Computed values

InSbSeTe2 (R-3m, No. 166), R-3m-type order, 0% pairs of dissimilar atoms | PET-OMat-S (machine-learned potential) (remark: doubtful: it includes the strain energy of another functional's geometry) | energy relative to the R-3m ordering with 33% unlike pairs 2.220 meV/atom